{"formula": "K3Tb3ThSe8", "sg": "R-3m", "xc": "r2SCAN+rVV10", "electron effective mass mn* (density of states) [m_e]": 0.68, "effective conduction band density of states (300 K) [cm⁻³]": 1.4e+19, "energy separation to the next conduction band [eV]": 0.09, "hole eff. mass [m_e]": 0.96, "hole DOS effective mass [m_e]": 2.1, "valence band effective density of states Nv at 300 K [cm⁻³]": 7.5e+19}
{"formula": "LaNi2Al10", "sg": "Cmcm, No. 63", "xc": "r2SCAN", "5d orbital population per La atom (occupied states)": 2.7, "band center ε_5d − EF of occupied La states [eV]": -3.02, "4f orbital population per La atom (occupied states)": 0.2, "band center ε_4f − EF of occupied La states [eV]": -1.53, "3d orbital population per Ni atom (occupied states)": 8.9, "band center ε_3d − EF of occupied Ni states [eV]": -2.71}